Calculated properties

PBEsol+DMFT predicts that the W-Ir-Ni compound W2IrNi (space group Pmm2) has a highest long-lived on-site d-electron moment in the paramagnetic (PM) phase of 0.079 Bohr magnetons, a highest instantaneous on-site magnetic moment of the d electrons of 1.060 Bohr magnetons and a quasiparticle mass enhancement of 1.110.
PBEsol+DMFT gives the Mn-Ga-In compound MnGa2In6 (space group P-62m) a highest long-lived on-site d-electron moment in the paramagnetic (PM) phase of 3.351 Bohr magnetons and a highest instantaneous on-site magnetic moment of the d electrons of 3.504 Bohr magnetons.
PBEsol+DMFT gives TaRh2B4 (tantalum rhodium boride) (space group Immm) (uniaxially strained by -1.5% along [001]) a highest long-lived on-site d-electron moment in the paramagnetic (PM) phase of 0.048 Bohr magnetons, a highest instantaneous on-site magnetic moment of the d electrons of 1.256 Bohr magnetons and a quasiparticle mass enhancement of 1.051.
PBEsol+DMFT gives SrCo2P2 (space group P3221) a highest long-lived on-site d-electron moment in the paramagnetic (PM) phase of 0.064 Bohr magnetons and a highest instantaneous on-site magnetic moment of the d electrons of 1.372 Bohr magnetons.